Calculations on ZnO (P63mc) with Ti on 6.25% of the Zn sites (2.6×10²¹ cm⁻³) (periodic array of neutral dopants, at the undoped r2SCAN lattice, no spin-orbit coupling) with LAK on r2SCAN geometries (remark: not checked against measurements; dopant states pin the Fermi level, so the carrier count is an estimate) yield a fraction of the conduction band edge state on titanium of 1.8 % and a minority-spin CBM minus majority-spin CBM of 0.017 eV.

Calculations on R3m InGaZnO4 with 11.1% of the In atoms replaced by Ti (1.4×10²¹ cm⁻³) (crystal with Ga and Zn in separate layers, periodic array of neutral dopants, at the undoped r2SCAN lattice, no spin-orbit coupling) with LAK on r2SCAN geometries (remark: not checked against measurements; its carriers are neither clearly free nor bound) yield a fraction of the conduction band edge state on titanium of 1.6 % and a minority-spin CBM minus majority-spin CBM of 0.016 eV.

Calculations on monoclinic Ga2O3 (β phase, C2/m) with a substitutional Ti density of 9.5×10²⁰/cm³ (2.5% of the Ga lattice sites) (periodic array of neutral dopants, site beside 6 O, at the undoped r2SCAN lattice, no spin-orbit coupling) with LAK on r2SCAN geometries (remark: not checked against measurements; dopant states pin the Fermi level, so the carrier count is an estimate) yield a fraction of the conduction band edge state on titanium of 7.3 % and a minority-spin CBM minus majority-spin CBM of 0.018 eV.